First-principles data

crystal; symmetry; method; remark; ratio of bulk to shear moduli (K/G); speed of longitudinal sound waves [km/s]; transverse sound velocity [km/s]; mean sound velocity v_m [km/s]; Debye temp. [K]; lower limit of lattice thermal conductivity [W/mK]
SrPt4Si12; Im-3; DFT (r2SCAN); metallic, and in good metals electrons carry most of the heat; 15.3; 4.65; 1.14; 1.30; 150; 0.57
scandium zirconate; P-1, no. 2; DFT (r2SCAN); -; 2.43; 7.88; 4.06; 4.55; 596; 1.7